First-principles data

| Compound | Case | Theory | Remark | I–Ti bond length [Å] | min. I-Zr bond length (to surface) [Å] | Longest I–Zr(surf) bond length [Å] | z coordinate relative to the highest non-hydrogen atom of the slab without adsorbate [Å] |
|---|---|---|---|---|---|---|---|
| ZrO₂(-111) (monoclinic, clean surface) | I atom (in I3Ti; bonded to Ti, and to 2 Zr of the surface) of reacted TiI4 (split into I3Ti (on O and Zr) and I (on Zr)), surface coverage 0.75 nm⁻² | r2SCAN+rVV10 | other products may be lower | 2.94 | 3.19 | 3.33 | 1.5 |